Calculated properties

Calculations on anatase TiO2 with 1 Zn for Ti and 2 interstitial H in 16 formula units (lowest arrangement found, stress-free) with LDA (remark: the same calculation in r2SCAN+rVV10 missed its lab check; the rutile cell can't hold a distortion that may lower it; these methods wrongly put other TiO2 phases below rutile) yield an energy with the rutile phase taken as zero of -4.1 meV per formula unit. Calculations on Si₂H₆ adsorbed on Si₀.₅Ge₀.₅(100) with OH on the Si and H on the Ge of each dimer, on alternate sides of the row (molecular adsorption, coverage 0.82 nm⁻²) with r2SCAN+rVV10 (remark: one random arrangement of the alloy; at best metastable, as a reacted form is lower in r2SCAN+rVV10; some Bader basins are ill defined) yield a net atoms-in-molecules (Bader) charge on the adsorbate of 0.00 e.